| crystal | system | functional | remark | result |
|---|---|---|---|---|
| α-cristobalite SiO<sub>2</sub> cut along the (101) plane and hydroxylated to 4.9 Q³ Si–OH groups per nm² | etch step (*O)3SiCl + Cl2(g) → (*O)2SiCl2 + *OCl (Cl2 breaking the Si-O back bond), supercell cross-section 1.63 nm² | r2SCAN+rVV10 | - | change in the cell's outward dipole (with the products adsorbed, from the surface before the step) 0.03 e Å |
| Si(100)-(2×1), with one F on each dimer atom | etch step Cl2(g) → Cl (on a further Si) + Cl (on a further Si), with the surface's Si-Si parted (the first reaction of Cl2 near the Si-Si back bond of (*Si)SiF3; once the site has reacted with 2 F2), 1.18 nm² cell | r2SCAN+rVV10 | - | change in the cell's outward dipole (at the transition state, from the surface before the step) 0.03 e Å; change in the cell's outward dipole (with the products adsorbed, from the surface before the step) 0.13 e Å |
| H:Si(001)-2×1 | reaction GeCl2(g) + H* → GeHCl2* (insertion in a surface bond) at a surface Ge atom next to Ge, slab area 2.36 nm² per cell | r2SCAN+rVV10 | - | change in the cell's outward dipole (at the transition state, from the surface before the step) -0.46 e Å; Hirshfeld charge of the reacting H atom (at the transition state) -0.09 e; change in the cell's outward dipole (with the products adsorbed, from the surface before the step) -0.41 e Å |
| amorphous Si3N4 with 4.3 NH2 and 4.3 NH per nm² | etch step (*N)2SiF2 + HF(g) → (*N)SiF3 + *NH (HF breaking the Si-N back bond, with a neighbouring group of the surface as the proton's relay; once the site has reacted with 1 HF; the site also has a dative bond to *NH), at the Si that starts bonded to F at 1.64, F at 1.68, N at 1.86, N at 1.96 and N at 1.97 Å, whose 1.86 Å bond breaks, 1.16 nm² cell | r2SCAN+rVV10 | its edge-sharing tetrahedra may be unusually reactive; one patch of a glass that a learned potential made; one site of one small amorphous model; other bonds change too; the surface is metastable, as it has a lower form | change in the cell's outward dipole (with the products adsorbed, from the surface before the step) 0.25 e Å |
| a-InGaZnO<sub>4</sub> slab with a surface OH concentration of 6.9 per nm² | reaction O-H* + AlMe2(OiPr) → O-AlMe(OiPr)* + CH4 (first ligand exchange), slab area 1.16 nm² per cell | r2SCAN+rVV10 | one patch of a glass that a learned potential made | change in the cell's outward dipole (after the step, with any gaseous product gone, from the surface before the step) 0.02 e Å |
| clean AlN(10-10) surface | etch step *NH + HBr(g) → Br (on 1 Al) + *NH-H (HBr splitting its H-Br bond; once the site has reacted with 1 HBr), supercell cross-section 0.93 nm² | r2SCAN+rVV10 | - | change in the cell's outward dipole (with the products adsorbed, from the surface before the step) -0.18 e Å |
| H/Ge(100)-(2×1) with H-Ge-Ge-H dimers | etch step (*Ge)2(*GeH)GeH + HF(g) + NH3(g) → (*Ge)2(*GeH)GeF + H2(g) + NH3(g) (HF replacing H, with NH3 as the proton's relay), supercell cross-section 1.28 nm² | r2SCAN+rVV10 | - | change in the cell's outward dipole (at the transition state, from the surface before the step) 0.28 e Å; Hirshfeld charge of the reacting Ge atom (at the transition state) 0.18 e; Hirshfeld charge of the reacting F atom (at the transition state) -0.27 e; Hirshfeld charge of the reacting N atom (at the transition state) -0.10 e; change in the cell's outward dipole (after the step, with any gaseous product gone, from the surface before the step) -0.22 e Å |
| clean (110)-oriented GaP surface | reaction GaCH3(g) → GaCH3* (adsorption of a growth species), slab area 1.25 nm² per cell | r2SCAN+rVV10 | - | change in the cell's outward dipole (with the molecule adsorbed, from the slab before adsorption) 0.22 e Å |
| 4H-SiC(0001), with one OH on each top Si atom | etch step (*C)3Si(OH) + HF(g) → (*C)3SiF + H2O(g) (HF replacing OH), 0.98 nm² cell | r2SCAN+rVV10 | on the hexagonally stacked one of this polytype's two terraces | change in the cell's outward dipole (after the step, with any gaseous product gone, from the surface before the step) -0.07 e Å |
| clean (110)-oriented AlAs surface | reaction SiH4(g) → SiH3* + H* (dissociative adsorption; SiH3 goes to the As atom and H to the Al atom) at two bonded surface atoms (bare Al and bare As), slab area 1.36 nm² per cell | r2SCAN+rVV10 | - | change in the cell's outward dipole (with the products adsorbed, from the surface before the step) 0.04 e Å |